First-principles data

- yttrium antimonide/zinc telluride (110): r2SCAN with HSE06 band edges (remark: this method failed a lab check: a barrier's change between two contacts on one III–V crystal; this method failed a lab check: a barrier's change between two nitrides or other such compounds on Si or Ge) electron Schottky barrier 0.01 eV, hole Schottky barrier 1.95 eV
- copper(I) iodide (110) (F-43m)/copper indium sulfide (101) (I-42d) heterojunction: r2SCAN+rVV10 with HSE06 band edges (remark: this method missed its lab check) valence band discontinuity ΔE<sub>v</sub> (positive if higher in CuI) 0.38 eV, conduction band discontinuity ΔE<sub>c</sub> (positive if higher in CuI) 1.75 eV [experimental value: the interface of CuI with CuInS2: valence band offset = 0.1 eV (in size, core-level XPS)]
- film of Sr<sub>3</sub>As<sub>4</sub>(110) (Fdd2) on copper gallium oxide (01-12) (R-3m): r2SCAN+rVV10 W<sub>sep</sub> 0.81 J/m^2, minimum atom–atom distance between film and substrate 2.51 Å, interface dipole Δ -0.60 eV
- Al<sub>0.8125</sub>Ga<sub>0.1875</sub>As<sub>0.25</sub>Sb<sub>0.75</sub>/gallium antimonide heterojunction, (110) orientation, at the in-plane lattice constant of GaSb: HSE06 + spin-orbit coupling conduction band discontinuity ΔE<sub>c</sub> (positive if higher in GaSb) -0.358 eV, valence band discontinuity ΔE<sub>v</sub> (positive if higher in Al<sub>0.8125</sub>Ga<sub>0.1875</sub>As<sub>0.25</sub>Sb<sub>0.75</sub>) -0.459 eV, calculated energy gap of Al<sub>0.8125</sub>Ga<sub>0.1875</sub>As<sub>0.25</sub>Sb<sub>0.75</sub> 1.411 eV, calculated energy gap of GaSb 0.593 eV
- film of tin(100) (I4<sub>1</sub>/amd) on VTc(110) (Pm-3m): r2SCAN+rVV10 W<sub>sep</sub> 3.04 J/m^2, minimum atom–atom distance between film and substrate 2.72 Å, V<sub>CPD</sub> -0.66 eV
- gallium arsenide/Al<sub>0.0625</sub>Ga<sub>0.9375</sub>P<sub>0.625</sub>Sb<sub>0.375</sub> heterojunction, (001) orientation, at the in-plane lattice constant of GaAs: HSE06 + spin-orbit coupling conduction band discontinuity ΔE<sub>c</sub> (positive if higher in Al<sub>0.0625</sub>Ga<sub>0.9375</sub>P<sub>0.625</sub>Sb<sub>0.375</sub>) 0.356 eV, valence band discontinuity ΔE<sub>v</sub> (positive if higher in GaAs) -0.251 eV, calculated energy gap of GaAs 1.304 eV, calculated energy gap of Al<sub>0.0625</sub>Ga<sub>0.9375</sub>P<sub>0.625</sub>Sb<sub>0.375</sub> 1.409 eV
- SrZr<sub>0.25</sub>Sn<sub>0.75</sub>O<sub>3</sub>/potassium tantalate heterojunction, (001) orientation, at the in-plane lattice constant of KTaO<sub>3</sub>: a dielectric-dependent hybrid + spin-orbit coupling (remark: this method failed a lab check: barrier for electrons) conduction band discontinuity ΔE<sub>c</sub> (positive if higher in KTaO<sub>3</sub>) -1.349 eV
- Fm-3m CaF2(110) on Fm-3m Rh(110): r2SCAN+rVV10 (remark: this method missed its lab check) out-of-plane optical permittivity ε<sub>∞</sub>,⊥ of the film 2.21
- film of Ti<sub>6</sub>O(0001) (P-31c) on boron nitride (0001) (P6<sub>3</sub>/mmc): r2SCAN+rVV10 (remark: this method failed a lab check: work of separation) W<sub>sep</sub> 1.00 J/m^2
- Pt3Sn on AlGaN2(000-1): r2SCAN with HSE06 band edges (remark: this method failed its lab check) electron Schottky barrier 2.61 eV, hole Schottky barrier 1.58 eV
- Zr5Te4 on Si(001): r2SCAN meta-GGA interfacial energy σ 0.70 J/m^2
- ruthenium(0001) bonded to zircon-structured zirconium silicate (100): r2SCAN+rVV10 with HSE06 band edges electron Schottky barrier 2.31 eV